Simulation summary

pristine Ni(111), ordered monolayer of the phosphonic acid C18H39O3P (R-PO(OH)2 → RPO3* + H2, R = octadecyl), 3.21 molecules per nm², 1 per cell by BEEF-vdW on rev-vdW-DF2 geometries (remark: not checked against measurements; uncertain by about 0.2 μB) → change in the ferromagnetic slab's spin moment on coating 0.5 μB per molecule